compound; space group; functional; shear modulus of elasticity [GPa]; Young's modulus (Y) [GPa]
C8Nb3Sc6; No. 1; r²SCAN; 132; 315